Calculated properties

orthorhombic Hf0.5Zr0.5O2 between TiN(111) electrodes, interstitial H (1.8 Å into the orthorhombic Hf0.5Zr0.5O2 from the electrode's outer plane that the polarization points towards; nearest its centre are H at 0.0 Å, Ti at 1.8 Å and Zr at 2.0 Å) in a stack by PBEsol on r2SCAN geometries (remark: atoms' shifts narrowly missed their lab check; one small model of the interface; the stack's own moments are left out) → defect-induced initial-state Ti 2p core-level shift for one atom 3.4 Å from the defect center -0.01 eV, defect-induced initial-state N 1s core-level shift for one atom 3.5 Å from the defect center 0.05 eV, defect-induced initial-state N 1s core-level shift for one atom 3.6 Å from the defect center 0.00 eV, defect-induced initial-state Zr 3d core-level shift for one atom 3.6 Å from the defect center 0.04 eV